DFT results

(2×2) phase of fcc-site O on Ir(111) at 1/4 ML coverage, surface Ir atom (bonded to 9 Ir, and to S of the adsorbate; 1.1 Å below the adsorbate-free surface's top heavy atom) beside reacted SOCl2 (split into ClOS (on Ir and O) and Cl (on Ir)), coverage 0.98 per nm²
functional: r2SCAN+rVV10
remark: other products may be lower
shortest bond length Ir-Ir: 2.71 Å
longest bond length Ir-Ir: 2.78 Å
bond length Ir-S (to the adsorbate): 2.18 Å